First-principles data

periclase (MgO), substitutional Ga on the Mg site neighboring the Mg vacancy, charge +1, spin 1, about C2v symmetry, nucleus: O with 5 Mg at 2.14 to 2.23 Å, with the most spin, mean of 2 alike by HSE -> principal ¹⁷O hyperfine value (smallest in size) 36.1 MHz, principal ¹⁷O hyperfine value (middle in size) 36.1 MHz, principal ¹⁷O hyperfine value (largest in size) -141 MHz, core-polarization part of the isotropic ¹⁷O hyperfine coupling 49.6 MHz
monoclinic ZrO2 (space group P2_1/c, monoclinic), substitutional Cl on the O site neighboring substitutional Ga on the Zr site, charge +1, spin 1/2, on the O site with 3 Zr at a mean 2.09 Å, about C1 symmetry, nucleus: O with 1 Ga at 2.07 Å and 3 Zr at 2.26 to 2.30 Å, 2.63 Å from the atom with the most spin by HSE (remark: this charge is never the stable one) -> principal ¹⁷O hyperfine value (smallest in size) 2.07 MHz, principal ¹⁷O hyperfine value (middle in size) 2.23 MHz, principal ¹⁷O hyperfine value (largest in size) -9.00 MHz, core-polarization part of the isotropic ¹⁷O hyperfine coupling 2.93 MHz
ferroelectric orthorhombic HfO2, substitutional Sc on the Hf site neighboring substitutional Si on the Hf site, charge -2, spin 1/2, about C1 symmetry, nucleus: O with 1 Si at 1.68 Å and 2 Hf at 2.17 to 2.22 Å, 1.68 Å from the atom with the most spin by HSE (remark: the electron may be partly the host's own) -> principal ¹⁷O hyperfine value (smallest in size) -57.2 MHz, principal ¹⁷O hyperfine value (middle in size) -58.2 MHz, principal ¹⁷O hyperfine value (largest in size) -90.0 MHz, core-polarization part of the isotropic ¹⁷O hyperfine coupling 7.55 MHz
corundum (Al2O3), substitutional Rh on the Al site, charge +1, spin 1/2, about C1 symmetry, nucleus: O with 3 Al at 1.86 to 2.01 Å and 1 Rh at 1.94 Å, 1.94 Å from the atom with the most spin by HSE -> principal ¹⁷O hyperfine value (smallest in size) 3.62 MHz, principal ¹⁷O hyperfine value (middle in size) 5.81 MHz, principal ¹⁷O hyperfine value (largest in size) -31.8 MHz, core-polarization part of the isotropic ¹⁷O hyperfine coupling 8.40 MHz